Computed values

HISS predicts that an As dangling bond (backed by one Al, one Ga and one In) near the interface of Al₂O₃ on As-terminated In₀.₅Ga₀.₅As(001) (1.0 Å into the In0.5Ga0.5As from interface 2, the lower As-terminated (001) face of In0.5Ga0.5As against Al2O3, total charge 0, reaction: As-H + H2O → As-OH + H2) (remark: one path at one site in one model; an end point may not be fully relaxed; more than one step, with one saddle converged; not checked against measurements) has a reverse barrier of 0.03 eV.

RPBE//PBE0-D3(BJ) gives the gas-phase reaction Pt(MeCp)(CH3)3 → Pt(CH3)2 + cyclo[C(CH3)CHCH(CH3)CHCH] (remark: not checked against measurements) a reaction enthalpy at 298 K of 60.6 kJ/mol.

transition-state theory on ωB97M-V//r²SCAN+rVV10 gives tricarbonyl(trimethylenemethane)ruthenium adsorbed on a full inhibitor layer of butyltrihydroxysilane (bound by Si(nBu)(OH)3 + NH2* → SiC4H11O3* + NH3; 3.4 per nm²) on a-Si₃N₄ with 4.3 NH₂/nm² and 4.3 NH/nm² (in-plane cell area 1.16 nm²) (remark: not checked against measurements; one patch of a glass that a learned potential made; the slab has a lower form; with estimated vibrations) a log10 of the rate constant of molecular desorption in s⁻¹ (150 °C) of 11.5 and a log10 of the rate constant of molecular desorption in s⁻¹ (250 °C) of 12.7.

optB88-vdW//rev-vdW-DF2 gives the reaction COOH* → CO2* + H* on Si-terminated Mo3Si(110) (remark: the same calculation in rev-vdW-DF2 missed its lab check) an activation barrier from the adsorbed reactant of 0.95 eV.

ωB97M-V/SMD//B3LYP-D4 with no outer waters gives aqueous complex formation ([Pt(H₂O)₄]^2+ + C₂H₈N₂ = [Pt(C₂H₈N₂)(H₂O)₂]^2+ + 2 H₂O) (ligand, in any protonation state: ethylenediamine) (remark: this method missed its lab check; the method's mean absolute error on like measurements is 8.1 log units) a log10 of the binding constant at 25 °C of 35.6 and a standard Gibbs energy of reaction at 25 °C of -203.1 kJ/mol.

B2GP-PLYP-D3(BJ)//ωB97X-D3(BJ) predicts that the gas-phase dissociative ionization e⁻ + GaMe(SiMe3) → GaMe⁺ + SiMe3 + 2 e⁻ (remark: not checked against measurements) has a thermochemical threshold energy at 0 K of 9.03 eV.

LAK on r²SCAN geometries gives an O atom (bonded to 2 In, 1 Ga and 1 Zn at 1.88 to 2.24 Å) in amorphous In-Ga-Zn oxide (In:Ga:Zn = 4:2:3) (defect-free, quenched sample 6) (remark: such values missed their lab check; a learned potential made the glass) a quadrupole coupling C_Q of ¹⁷O of 2.44 MHz.

ωB97M-V/SMD//B3LYP-D4 gives the Si-O bond-breaking step in wet etching of Al silicate by aqueous HF₂⁻ (cluster model Si(OH)₃-OAl(OH)₂(H₂O)) (extra explicit waters: 3, etchant: 1 M, mechanism: associative) (remark: this method missed its lab check; includes the metal's uptake of water; the metal may hold too few waters; forms with a further bridge, which can be much lower, were left out) an electronic energy of the product complex relative to the separated reactants of -86.4 kJ/mol.

HSE06 ΔSCF on r²SCAN+rVV10 geometries predicts that an O atom (in ClMoO2; bonded to Mo, and to La of the surface; one of 2 alike) of the adsorbed product of the step MoO2Cl2 → MoO2Cl* + Cl* on bare hexagonal La₂O₃(0001) surface (adsorbate coverage of 0.83 per nm²) (remark: its lab check passed, but had no case like this; the substrate's O line converged slowly; the product may have lower forms; a little less sure, as it converged slowly) has a core-level O 1s binding-energy shift (relative to the substrate's own line) of 1.25 eV.

B2GP-PLYP-D3(BJ)//ωB97X-D3(BJ) gives the gas-phase dissociation CrO2HEt → CrO2H + C2H5 (remark: not checked against measurements; the double hybrid and the other functionals disagree; spin-contaminated) a bond dissociation energy at 0 K of 4.87 eV.

a mean-field microkinetic model on r²SCAN+rVV10//rev-vdW-DF2 (worse than guessing on published processes) gives thermal atomic layer deposition of Mo on Mo(110) from MoO₂I₂ and CO, with MoO₂I₂ dosed first (doses: 10 Pa for 2 s then 100 Pa for 10 s, with 5 s purges) (remark: this model missed its lab check; saturation is unsure, as dense layers rebuild the surface; no growth of Mo, with solid MoO2 favoured; that may be false, as this functional puts deposition too far uphill) a net Mo growth per cycle (100 °C) of 0.00 atoms/nm².

ωB97M-V/SMD//B3LYP-D4 gives the aqueous cleavage of the Ge-Si bond of GeH(OH)2-SiH3 (a cluster model of SiGe) by HF2⁻ (3 further explicit waters, etchant at 1 mol/L, direct path with no adduct) (remark: this method missed its lab check; ωB97M-V's barriers for Ge and SiGe are far above those from measured etch rates) a Gibbs energy barrier at 25 °C (largest rise from the reactants or any minimum reached first) of 141.5 kJ/mol, a log10 of the Eyring rate per bond in s⁻¹ (25 °C, 1 mol/L of etchant) of -12.0 and a log10 of the second-order Eyring rate constant per bond in L mol⁻¹ s⁻¹ (25 °C, dilute limit) of -12.0.

harmonic transition-state theory on RPBE//rev-vdW-DF2 predicts that the reaction Ru(PhEt)(chd)* → Ru(chd)* + PhEt* on Ru(0001) precovered with 5.0 O per nm² (1.59 nm² cell, PhEt: ethylbenzene, chd: 1,3-cyclohexadiene) (remark: any barrier to entering the layer is left out; DFT didn't follow the whole path; the saddle is mainly another motion than the bond's breaking; may be too fast, as any rise to the separated fragments isn't counted) has a log10 of the reaction probability per collision from the gas (300 °C, if the layer doesn't block it) of -22.6.

r²SCAN + Boltzmann transport with a constant mean free path gives CsCl-type PdLu [Pm3̄m, cubic] (r2SCAN-optimized geometry) (remark: this method missed its lab check) an ordinary weak-field Hall coefficient at 295 K (negative if electron-like) of -0.739 ×10⁻¹⁰ m³/C.

DFT (r2SCAN) predicts that a Ga-for-Be substitution (GaBe) in α-BeO (defect charge of +1) has an on-site force constant of Ga (softest direction) of 27.9 eV/Å², an on-site force constant of Ga (intermediate direction) of 31.3 eV/Å² and an on-site force constant of Ga (stiffest direction) of 31.3 eV/Å².

scalar-relativistic LDA predicts that a two-atom system of uncharged O and Tc in free space (lowest electronic state found, head-on collision, vs. center-of-mass energy) (remark: not checked against measurements) has a distance of closest approach (at 1 eV) of 1.235 Å, a distance of closest approach (at 3 eV) of 1.205 Å, a distance of closest approach (at 10 eV) of 1.126 Å, a distance of closest approach (at 30 eV) of 0.998 Å, a distance of closest approach (at 100 eV) of 0.815 Å and a distance of closest approach (at 300 eV) of 0.639 Å.

DFT (r2SCAN) gives an excess Ge atom in non-crystalline Si₃N₄ (most stable site in each amorphous cell, cell-averaged) (remark: not checked against measurements; a learned potential made the glass; the guest binds to a flaw of the glass in some cells; a charge between them is left out, as it didn't stay on the guest; inside a band) a transition level above valence band (+4/+2) of -0.33 eV.

DFT-PBEsol gives diffusion of the pair of substitutional Ge and a vacancy on Si sites along the Σ5 (210)[001] symmetric tilt grain boundary in diamond-cubic Si (charge state of the defect: 0) (remark: not checked against measurements) a segregation energy from the same defect in bulk Si (negative if bound) of -1.56 eV.

DFT (r2SCAN) gives hexagonal PbAl₅Ba₅ [P6̄m2, hexagonal] (r2SCAN-optimized geometry) a mean Fermi velocity of 5.11 ×10⁵ m/s.

B2GP-PLYP-D3(BJ)//ωB97X-D3(BJ) predicts that gaseous Sb(SiMe3)⁺ (doublet, rearranged, cation of: (trimethylsilyl)antimony) has an electronic energy of the quartet relative to the doublet of 0.18 eV.

DFT-PBEsol predicts that O interstitial at the coincidence-site-lattice interface between B20 CoSi(001) and N-terminated TiN(111) (1 solute per 1.15 nm², 6:15 surface unit cell match, twist angle 0°, TiN strain 1.5% and -2.4%) (remark: the same calculation in r2SCAN missed its lab check; an idealized interface, with no sites tried inside the TiN; the interface was relaxed in a higher electronic state) has a Rice-Wang change in the work of separation per solute atom (negative if embrittling) (solute on the TiN fracture surface) of 1.57 eV.

DD-r²SCAN gives interstitial Zn (Znᵢ) in diamond-cubic Ge [Fd3̄m, cubic] (total magnetic moment 0 μB for q = +2 and 1 μB for q = +1) (remark: such barriers missed their lab check, and real ones can be far lower) a classical capture barrier from the configuration-coordinate curves (hole capture at charge +1) of 0.00 eV and a Marcus capture barrier (hole capture at charge +1) of 0.00 eV.

r²SCAN+rVV10 + transition-state theory with a kT/h prefactor predicts that a regular Al-O bond near the interface of Al2O3 on GaN(0001) (1.6 Å into the amorphous Al2O3 from interface 1, the Ga face, (0001), of GaN against Al2O3, total charge 0, reaction: Al-O + H2O → Al-OH + H-O) (remark: one path at one site in one model; the bonds that change differ from those named; a higher saddle may be missing; more than one step, with one saddle converged; not checked against measurements) has a log10 of the zero-point-corrected forward rate per second (at 125 °C) of -0.3, a log10 of the zero-point-corrected forward rate per second (at 400 °C) of 5.3, a log10 of the zero-point-corrected reverse rate per second (at 125 °C) of 5.9 and a log10 of the zero-point-corrected reverse rate per second (at 400 °C) of 9.0.

rev-vdW-DF2//r²SCAN+rVV10 gives bis(cyclopentadienyl)ruthenium adsorbed on a full inhibitor layer of acetic acid (bound by AcOH + OH* → C2H3O2* + H2O; 3.4 per nm²), less one molecule per cell, on amorphous SiO2 with 4.1 OH per nm² (1.45 nm² cell) (remark: not checked against measurements; one patch of a glass that a learned potential made; the slab has a lower form) a molecular adsorption energy (negative if bound) of -0.55 eV.